r²SCAN+rVV10 run on Tl6MnNbS8 in P-43m finished: number of 3p electrons per sulfur atom in filled states = 4.5, centroid of the occupied S 3p PDOS (E_VBM = 0) = -3.14 eV
DFT (r2SCAN) run on ZnSb2O6 in P-31m finished: formation energy = -1.52 eV atom⁻¹
DFT (r2SCAN) run on Sr2IrC in I-42d (remark: metallic, and in good metals electrons carry most of the heat) finished: Pugh ratio (K/G) = 1.89, longitudinal sound velocity = 3.94 km/s, transverse speed of sound = 2.19 km/s, Debye velocity = 2.44 km/s, θ_Debye = 239 K, minimum lattice contribution to the thermal conductivity = 0.50 W m⁻¹ K⁻¹
DFT (r2SCAN) run on Cm2Tl3Pb3 in Pmmm finished: magnitude of the Cm spin magnetic moment with spin-orbit coupling = 6.89 μ_B
DFT (r2SCAN) run on Mg6In5Bi in Cmmm finished: PDOS(EF) of indium 5s orbitals per eV per atom of In = 0.10, PDOS(EF) of indium 5p orbitals per eV per atom of In = 0.47, PDOS(EF) of bismuth 6s orbitals per eV per atom of Bi = 0.045, PDOS(EF) of bismuth 6p orbitals per eV per atom of Bi = 0.38
DFT (r2SCAN) run on Rb2CaCuF6 in P4/mmm finished: ab-plane hole mass = 32 m0, hole effective mass along the c axis = 1.1 m0
DFT (r2SCAN) run on Fe2WGa in Fm-3m finished: minimum Fe–Ga interatomic distance = 2.56 angstrom, minimum Fe–W interatomic distance = 2.56 angstrom
r²SCAN shifted to the HSE06 gap run on K2OsCdH6 in P-3m1 finished: refractive index perpendicular to the c axis at 589 nm = 1.81, index of refraction for c-polarized light (589 nm) = 2.17
DFT (r2SCAN) run on CsB5O8 in P21/c finished: hole effective mass along [100] = 4.3 m0, m*h,b = 8.9 m0
DFT (r2SCAN) run on Zr6AlSn2 in P-62m finished: bulk modulus = 110 GPa
DFT (r2SCAN) run on PdIrSbO6 in P-31c finished: average Pd Bader charge = 1.27 e, average Ir Bader charge = 1.96 e, average Sb Bader charge = 2.98 e, average O Bader charge = -1.04 e
r²SCAN+rVV10 run on MnSn2Se3 in Pnma finished: DOS effective mass md* of the conduction band = 0.34 m0, effective DOS Nc (T = 300 K) = 5e+18 cm⁻³, separation between the lowest conduction band and the next one of the same spin = 0.05 eV, effective mass of holes = 0.26 m0, effective hole mass for density of states calculations = 0.40 m0, effective density of states in the valence band at 300 K = 6.4e+18 cm⁻³